DFT results

Task: estimate the rev-vdW-DF2 result for an ordered monolayer of the carboxylic acid C12H24O3 (R-COOH → RCOO* + H*, R = 11-hydroxyundecyl, H* on a surface anion) on uncoated GaN(101̄0) substrate (molecules packed at 2.43 per nm², 2 to a cell) (remark: this kind of calculation missed its lab check; such tilts were far too large).
Answer: mean tilt angle θ of the tails relative to the surface normal 66.5 deg

Task: estimate the rev-vdW-DF2 result for an ordered monolayer of the sulfonic acid C6H6O3S (R-SO3H → RSO3* + H*, R = phenyl, H* on a surface anion) on bare α-Al2O3(1-102) (4.11 molecules per nm², 2 per cell) (remark: this kind of calculation missed its lab check; such tilts were far too large).
Answer: mean tilt angle θ of the tails relative to the surface normal 38 deg